SrPb₂S₃ in Immm, orthorhombic was studied in r2SCAN+rVV10, where its cell volume per atom equals 27 Å3/atom.
ScIr₅ in Cmmm, orthorhombic was studied in DFT (r2SCAN), where its cell volume per atom equals 15 Å3/atom.